First-principles data

Crystal, Symmetry, System, Method, Lowest Γ-point phonon frequency excluding acoustic modes (imaginary reported as negative) [cm-1]
MgRh2NiC, P4/mmm, "-2.4% biaxial strain in the (110) plane, other dimensions held", HISS, 126.7